Computed values

Within DFT (PBE), LaPt2B (P6222) is found to have an E_form of -0.9 eV/atom. Within PBE+U, orthorhombic AlGd₂Mg₂ (Fdd2, no. 43) is found to have an E_form of -0.1 eV/atom. CuBiNF (P3m1) was studied in DFT (r2SCAN), where its E_form equals -0.3 eV/atom. tetragonal CuO₄Sn₂Zn (P4mm, no. 99) was studied in DFT (PBEsol) (remark: doubtful: it includes the strain energy of another functional's geometry), where its E_form equals -1.0 eV/atom. orthorhombic InLa₂Ru₆Si₃ (Pmm2, no. 25) was studied in MACE-MPA-0 (machine-learned potential) (remark: doubtful: it relaxed to a cell whose proportions differ from the given one's by over 8%), where its E_form equals -0.4 eV/atom. trigonal Al₂C₄Hf₃Ti₃ (P3̄m1, no. 164) was studied in rev-vdW-DF2, where its E_form equals -0.9 eV/atom. Sn2ZrSiGe4 (Pm) was studied in DFT (PBEsol), where its E_form equals 0.2 eV/atom. tetragonal Al₅Co₂Rh₅Ti₂ (P4mm, no. 99) was studied in rev-vdW-DF2 (remark: doubtful: it includes the strain energy of another functional's geometry), where its E_form equals -0.9 eV/atom. Within DFT-LDA, monoclinic C₂HfSi (Cm, no. 8) is found to have an E_form of -0.3 eV/atom. trigonal HfS₈VZr₂ (P3m1, no. 156) was studied in PET-OMat-S (machine-learned potential) (remark: doubtful: it includes the strain energy of another functional's geometry), where its E_form equals -1.3 eV/atom. Within PET-OMat-S (machine-learned potential), monoclinic MoTaW₂ (C2/c, no. 15) is found to have an E_form of -0.1 eV/atom. A two-dimensional crystal of O₈Re₂Zr was studied in DFT (PBEsol) (remark: doubtful), where its E_form equals -1.9 eV/atom.